formula & space group & case & method & remark & largest atomic spin magnetic moment [Bohr magnetons] \\
\hline
SrCa$_5$Se$_6$ & C2/m, No. 12 & arsenic substitutional on selenium (AsSe) (site 1 of 2), site fraction 1/18 & DD-r²SCANH & doubtful: differences from other cells or methods may come from unequal k-meshes, smearings or other settings & 0.583 \\